First-principles data

V_Si + 3 H near the Si2N2O/Si(001) interface, 3.5 Å from interface 1 on the Si side by hybrid DFT (HSE06) (remark: one site in one model; a broken-symmetry spin state; includes a wider rearrangement of the stack; not checked against measurements) → binding energy (positive if bound) relative to 3 free H atoms (charge 0 before and after) 10.21 eV